First-principles data

| formula | space group | system | functional | result |
|---|---|---|---|---|
| NiRu₂Y₃ | P4/mmm | +1% biaxial strain in the (110) plane | PBEsol | lowest Γ-point phonon frequency excluding acoustic modes (imaginary reported as negative) 64.72 cm-1 |
| CuC4N2H4Cl2 | C2/m | at 3 GPa | rVV10 | lowest Γ-point phonon frequency excluding acoustic modes (imaginary reported as negative) 107.0 cm-1 |
| As₄BeCdSn₂ | I4̄ | - | PET-OMat-S+D3(BJ) (machine-learned potential) | lowest Γ-point phonon frequency excluding acoustic modes (imaginary reported as negative) 50.95 cm-1; lattice thermal conductivity at room temperature, averaged over x, y and z 9.582 W/m-K; lattice contribution to the thermal conductivity normal to the c axis at room temperature 10.05 W/m-K; lattice thermal conductivity parallel to c (300 K) 8.644 W/m-K; average κL at room temperature (isotopically pure) 9.854 W/m-K |
| Al₂CuNi | P6̄m2 | - | SOGGA11 | lowest Γ-point phonon frequency excluding acoustic modes (imaginary reported as negative) 115.7 cm-1 |
| C₂Cr₂Sr | I4/mmm | - | HSE06 | lowest Γ-point phonon frequency excluding acoustic modes (imaginary reported as negative) 72.84 cm-1 |
| MgZnAl | P-62m | - | HSE06 | lowest Γ-point phonon frequency excluding acoustic modes (imaginary reported as negative) 109.8 cm-1 |
| CdHgTe₄Zn₂ | I4̄ | - | PBEsol | lowest Γ-point phonon frequency excluding acoustic modes (imaginary reported as negative) 33.25 cm-1 |
| PbV₃ | Pm3̄n | on the lattice of V3Pt | HISS | lowest Γ-point phonon frequency excluding acoustic modes (imaginary reported as negative) 91.05 cm-1 |
| Ba₄MgSe₅ | R3̄m | - | r2SCAN | lowest Γ-point phonon frequency excluding acoustic modes (imaginary reported as negative) 38.79 cm-1; mean high-frequency relative permittivity 5.144; n∞ (orientational average) 2.268; refractive index difference ne − no 0.004 |
| Zr2AgCu | P4mm | - | PBEsol | lowest Γ-point phonon frequency excluding acoustic modes (imaginary reported as negative) 124.8 cm-1; ρph(300 K) in the ab plane 15.77 uOhm cm; c-axis electron-phonon resistivity at room temperature 17.55 uOhm cm; λe-ph 0.320; electronic mean free path at room temperature 7.716 nm |
| RuNi2Al3 | P-3m1 | - | HSE03 | lowest Γ-point phonon frequency excluding acoustic modes (imaginary reported as negative) 152.2 cm-1 |
| bismuthinite (Bi2S3) | Pnma | - | MACE-MPA-0+D3(BJ) (machine-learned potential) | lowest Γ-point phonon frequency excluding acoustic modes (imaginary reported as negative) 15.85 cm-1 |
| BrLaO₂Pb | I4mm | - | PBEsol | lowest Γ-point phonon frequency excluding acoustic modes (imaginary reported as negative) 65.94 cm-1; mean high-frequency relative permittivity 5.169; n∞ (orientational average) 2.274; refractive index difference ne − no -0.092 |
| Au₃Pt | Pm3̄m | on the lattice of PtPd3 | LDA | lowest Γ-point phonon frequency excluding acoustic modes (imaginary reported as negative) 138.6 cm-1 |
| Cd₃HgSeTe₃ | P3m1 | - | r2SCAN | lowest Γ-point phonon frequency excluding acoustic modes (imaginary reported as negative) 19.69 cm-1 |
| Zr3TiO8 | P-43m | +0.8% biaxial strain in the (001) plane | r2SCAN | lowest Γ-point phonon frequency excluding acoustic modes (imaginary reported as negative) 130.6 cm-1; mean high-frequency relative permittivity 5.327; n∞ (orientational average) 2.308; refractive index difference ne − no 0.003 |